DFT results

PBEsol gives rhombohedral magnesium cadmium zinc telluride (MgCd2Zn4Te7) in R3m (at a pressure of 2 GPa) a hole effective mass m_h* harmonically averaged over directions of 0.250 m_e. SevenNet-l3i5 (machine-learned potential) predicts that trigonal Rh7Au2 intermetallic in P-31m has a ΔE_f of 0.10 eV per atom. SOGGA gives MgZr3C2 in P63/mmc a density of states within about 0.4 eV of the Fermi energy of 0.549 states/eV per atom. PBEsol gives Ti2V4MoWGe4 in Cm a density of states within about 0.4 eV of the Fermi energy of 0.694 states/eV per atom. WC predicts that CuZr in Pm-3m (+3% uniaxial strain along [111]) has a V/N of 16.9 A^3/atom. HSE06 gives cubic lanthanum aluminum fluoride (LaAlF6) in Fm-3m (+2% uniaxial strain parallel to [110]) a CBM effective mass of 0.64 m_e. r2SCAN gives cubic Cu3 O12 Si4 Sr1 in Im-3 (remark: doubtful: two programs disagree under PBEsol) a Poisson's ratio (Hill) of 0.228 and a v_L (polycrystal) of 9.501 km s⁻¹. WC predicts that monoclinic Au1 P1 Te1 in Cm (uniaxial ε_[010] = +2.4%, ε_⊥ = 0) (remark: doubtful: the k-mesh, or the interpolation on it, may be too coarse) has a density of states within about 0.2 eV of the Fermi energy of 0.308 states/eV per atom.